Computed values

We ran r2SCAN molecular dynamics on the recoil ejection of N from the surface of bare AlN(10-10) (kick along the outward normal to the N atom, which has 4 N-Al bonds to the surface and lies 0.84 Å below the highest atom, 0.93 nm² cell at 0 K, one trajectory after a recoil of 12.51 eV) and found that its height of the N atom above its initial position at 43.17 fs is 3.53 Å, its height of the N atom above its initial position at 56.76 fs is 4.04 Å and its height of the N atom above its initial position at 72.92 fs is 4.51 Å.